Simulation summary

r2SCAN gives HfCoZnAl in F4̄3m a Co-site μ_spin magnitude (incl. SOC) of 1.10 Bohr magnetons. r2SCAN+rVV10 predicts that Rb₄VTe₄ in P4₂/nmc has a V-site μ_spin magnitude (incl. SOC) of 1.21 Bohr magnetons and a total spin magnetic moment with spin-orbit coupling of 1.02 μB per formula unit. r2SCAN+U predicts that YMnPaO₆ in P312 has a Mn-site μ_spin magnitude (incl. SOC) of 2.65 Bohr magnetons. r2SCAN+U gives AgMnIrCl₆ in P3̄1c a Mn-site μ_spin magnitude (incl. SOC) of 4.49 Bohr magnetons. r2SCAN predicts that Th6Mn23-type Yb₆Fe₂₃ has an Yb-site μ_spin magnitude (incl. SOC) of 0.20 Bohr magnetons and a total spin magnetic moment with spin-orbit coupling of 58.73 μB per formula unit. r2SCAN predicts that La2GdAuO6 in P-1 has a Gd-site μ_spin magnitude (incl. SOC) of 6.84 Bohr magnetons. r2SCAN+U predicts that Mg₂FeTa₂O₈ in C2/c has a Fe-site μ_spin magnitude (incl. SOC) of 3.43 Bohr magnetons and a total spin magnetic moment with spin-orbit coupling of 4.00 μB per formula unit. r2SCAN predicts that TlPuHF6 in P1 has a Pu-site μ_spin magnitude (incl. SOC) of 3.29 Bohr magnetons and a total spin magnetic moment with spin-orbit coupling of 3.84 μB per formula unit. r2SCAN predicts that GdCuTeS in P2₁/c has a Gd-site μ_spin magnitude (incl. SOC) of 6.96 Bohr magnetons. r2SCAN+U gives Na2LiNpI6 in R3 a Np-site μ_spin magnitude (incl. SOC) of 3.74 Bohr magnetons and a total spin magnetic moment with spin-orbit coupling of 3.89 μB per formula unit. r2SCAN predicts that NaFeUN₃ in P2₁/m has a Fe-site μ_spin magnitude (incl. SOC) of 2.22 Bohr magnetons and a U-site μ_spin magnitude (incl. SOC) of 0.88 Bohr magnetons. r2SCAN+U gives LiNiAcF₆ in P312 a Ni-site μ_spin magnitude (incl. SOC) of 1.75 Bohr magnetons and a total spin magnetic moment with spin-orbit coupling of 2.00 μB per formula unit. r2SCAN+U gives CsCoRe₂O₈ in C2/m a Co-site μ_spin magnitude (incl. SOC) of 1.94 Bohr magnetons and a total spin magnetic moment with spin-orbit coupling of 2.00 μB per formula unit. r2SCAN+U+rVV10 predicts that KTiSnCl6 in C2/c has a Ti-site μ_spin magnitude (incl. SOC) of 0.84 Bohr magnetons and a total spin magnetic moment with spin-orbit coupling of 1.00 μB per formula unit. r2SCAN gives Sc2MnIr3 in P63/mmc a Mn-site μ_spin magnitude (incl. SOC) of 3.20 Bohr magnetons. r2SCAN+rVV10 predicts that Rb₂KEuI₆ in C2/m has a Eu-site μ_spin magnitude (incl. SOC) of 6.43 Bohr magnetons and a total spin magnetic moment with spin-orbit coupling of 6.06 μB per formula unit. r2SCAN gives Cu3AmS3 in P-31m an Am-site μ_spin magnitude (incl. SOC) of 5.82 Bohr magnetons and a total spin magnetic moment with spin-orbit coupling of 5.85 μB per formula unit. r2SCAN+rVV10 gives Cs₂YPuS₄ in P2/m a Pu-site μ_spin magnitude (incl. SOC) of 4.54 Bohr magnetons and a total spin magnetic moment with spin-orbit coupling of 4.84 μB per formula unit. r2SCAN gives Ba₄La₂RuSbO₁₂ in C2/m a Ru-site μ_spin magnitude (incl. SOC) of 1.61 Bohr magnetons. r2SCAN predicts that TiTa₂Sn in Cmcm has a Ti-site μ_spin magnitude (incl. SOC) of 0.57 Bohr magnetons. r2SCAN predicts that Eu6TeO12 in R-3 has a Eu-site μ_spin magnitude (incl. SOC) of 5.91 Bohr magnetons and a total spin magnetic moment with spin-orbit coupling of 35.86 μB per formula unit. r2SCAN+U predicts that Ra2La2Cu2Ti2O11 in P4/mmm has a Cu-site μ_spin magnitude (incl. SOC) of 0.58 Bohr magnetons. r2SCAN predicts that FeNi₂Ir₃ in C2/m has a Fe-site μ_spin magnitude (incl. SOC) of 3.18 Bohr magnetons and a Ni-site μ_spin magnitude (incl. SOC) of 0.66 Bohr magnetons. r2SCAN predicts that USn₃ in Pm3̄m has a U-site μ_spin magnitude (incl. SOC) of 2.30 Bohr magnetons.